First-principles data

ordered Mg$_{0.75}$Cd$_{0.25}$O [#65] / r²SCAN / mean phonon frequency (Mg) 310 cm-1 / mean phonon frequency (Cd) 157 cm-1 / mean phonon frequency (O) 403 cm-1
SrLaAuSe2S [Cmcm] / r2SCAN+rVV10 / mean phonon frequency (Sr) 96 cm-1 / mean phonon frequency (La) 112 cm-1 / mean phonon frequency (Au) 51 cm-1 / mean phonon frequency (Se) 130 cm-1 / mean phonon frequency (S) 216 cm-1
Ba2Nb2O7 [Cmc21] / r²SCAN / mean phonon frequency (Ba) 105 cm-1 / mean phonon frequency (Nb) 249 cm-1 / mean phonon frequency (O) 404 cm-1
KScH$_{2}$As$_{2}$O$_{8}$ [#15] / r²SCAN / mean phonon frequency (K) 110 cm-1 / mean phonon frequency (Sc) 287 cm-1 / mean phonon frequency (H) 1639 cm-1 / mean phonon frequency (As) 326 cm-1 / mean phonon frequency (O) 449 cm-1
La$_{2}$ScCrS$_{6}$ (lanthanum scandium chromium sulfide) [#14] / r²SCAN / mean phonon frequency (La) 102 cm-1 / mean phonon frequency (Sc) 214 cm-1 / mean phonon frequency (Cr) 217 cm-1 / mean phonon frequency (S) 230 cm-1
EuMgH4 [Cmc21] / r²SCAN / mean phonon frequency (Eu) 86 cm-1 / mean phonon frequency (Mg) 255 cm-1 / mean phonon frequency (H) 920 cm-1
Cu$_{2}$SiTe$_{3}$ [#9] / r2SCAN+rVV10 / mean phonon frequency (Cu) 132 cm-1 / mean phonon frequency (Si) 300 cm-1 / mean phonon frequency (Te) 119 cm-1
CaNiGa2 [Cmcm] / r²SCAN / mean phonon frequency (Ca) 168 cm-1 / mean phonon frequency (Ni) 172 cm-1 / mean phonon frequency (Ga) 142 cm-1
Ba$_{2}$PaO$_{4}$ (barium protactinium oxide) [#55] / r²SCAN / mean phonon frequency 227 cm-1 / Debye temperature of the mean phonon frequency 435 K / widest phonon gap 10 cm-1 / zero point energy 42.2 meV/atom / isochoric specific heat at 298 K 0.271 J/(g K)
Na$_{4}$LiCe$_{3}$Se$_{8}$ (sodium lithium cerium selenide) [#166] / r2SCAN+rVV10 / mean phonon frequency (Na) 143 cm-1 / mean phonon frequency (Li) 158 cm-1 / mean phonon frequency (Ce) 119 cm-1 / mean phonon frequency (Se) 113 cm-1
Cu2InGaS4 [I-42m] / r²SCAN / mean phonon frequency (Cu) 113 cm-1 / mean phonon frequency (In) 124 cm-1 / mean phonon frequency (Ga) 179 cm-1 / mean phonon frequency (S) 274 cm-1
SrSc3(BO3)4 [R32] / r²SCAN / mean phonon frequency (Sr) 119 cm-1 / mean phonon frequency (Sc) 239 cm-1 / mean phonon frequency (B) 851 cm-1 / mean phonon frequency (O) 466 cm-1